{"compound": "Ra3Pt2", "space_group": "R-3m, #166", "method": "linear response in PBEsol", "electron-phonon coupling parameter λel-ph": 0.17}
{"compound": "La2ScMg", "space_group": "Fm-3m, #225", "method": "linear response in PBEsol", "electron-phonon coupling parameter λel-ph": 0.76}
{"compound": "HfSiTe", "space_group": "P4/nmm", "method": "linear response in PBEsol", "electron-phonon coupling parameter λel-ph": 0.17}
{"compound": "NaPtGa2", "space_group": "Fm-3m, #225", "method": "linear response in PBEsol", "electron-phonon coupling parameter λel-ph": 0.47}
{"compound": "LaIr2", "space_group": "Fd-3m", "method": "linear response in PBEsol", "electron-phonon coupling parameter λel-ph": 0.25}
{"compound": "L12 yttrium trialuminide", "space_group": "Pm-3m, #221", "method": "linear response in r2SCAN", "electron-phonon coupling parameter λel-ph": 0.25}
{"compound": "molybdenum dihydride", "space_group": "P63mc, #186", "method": "linear response in PBEsol", "electron-phonon coupling parameter λel-ph": 0.43}
{"compound": "Li2BaMg2Si2", "space_group": "R-3m, #166", "method": "linear response in PBEsol", "electron-phonon coupling parameter λel-ph": 0.14}
{"compound": "Ti2TaO", "space_group": "R-3m, #166", "method": "linear response in PBEsol", "electron-phonon coupling parameter λel-ph": 0.50}
{"compound": "LaPdHg", "space_group": "P-62m, #189", "method": "linear response in PBEsol", "electron-phonon coupling parameter λel-ph": 0.47}
{"compound": "Ba2N", "space_group": "R-3m", "method": "linear response in PBEsol", "electron-phonon coupling parameter λel-ph": 0.54}
{"compound": "Li3In", "space_group": "Fm-3m, #225", "method": "linear response in PBEsol", "electron-phonon coupling parameter λel-ph": 0.53}